DFT results

compound  symmetry  case  functional  remark  result
Ga2TeS2  Cc, #9  substitutional Mg on the Ga site, site 4a at 0.15 0.41 0.48  r2SCAN+rVV10 with HSE06 band edges  further charges may be stable  PL FWHM (300 K, electron capture, initial charge 0) 0.33 eV
β-silicon carbide  -  substitutional La on the Si site  DD-RSH-CAM  -  luminescence band width at 300 K for capture of a hole by the defect with charge -1 0.46 eV
ZrCuSiAs-type ZnLaAsO  -  substitutional Ni on the Zn site  r2SCAN with HSE06 band edges  -  PL FWHM (300 K, electron capture, initial charge 0) 0.26 eV
silver selenite  P2_1/c, #14  Ag vacancy, site 4e at 0.22 0.75 0.1  r2SCAN with HSE06 band edges  further charges may be stable  PL FWHM (300 K, electron capture, initial charge 0) 0.49 eV
clinopyroxene zinc metasilicate  -  Zn-on-Si antisite  r2SCAN with HSE06 band edges  further charges may be stable  PL FWHM (300 K, electron capture, initial charge -1) 0.62 eV
thortveitite (scandium disilicate)  -  substitutional Pr on the Sc site  r2SCAN with HSE06 band edges  -  PL FWHM (300 K, electron capture, initial charge +1) 0.80 eV
BaSe3  P-421m  I on Se's site, site 4e at 0.19 0.69 0.48  r2SCAN+rVV10 with HSE06 band edges  -  luminescence band width at 300 K for capture of a hole by the defect with charge 0 0.36 eV
yttrium indium oxide  P6_3cm, #185  substitutional Mg on the Y site, site 2a at 0 0 0  r2SCAN with HSE06 band edges  -  PL FWHM (300 K, electron capture, initial charge 0) 0.59 eV
Hg2ZnS3  Cmc21  Ni on Zn's site  r2SCAN with HSE06 band edges  further charges may be stable  PL FWHM (300 K, electron capture, initial charge +1) 0.28 eV
ZnMg2Te3  Cc, #9  Zn vacancy  r2SCAN+rVV10 with HSE06 band edges  -  PL FWHM (300 K, electron capture, initial charge -1) 0.32 eV
scheelite-type KTcO4  I41/a  interstitial H  r2SCAN with HSE06 band edges  -  luminescence band width at 300 K for capture of a hole by the defect with charge 0 0.64 eV
MgZn2S3  Imm2  Zn vacancy  r2SCAN with HSE06 band edges  further charges may be stable  PL FWHM (300 K, electron capture, initial charge -1) 0.42 eV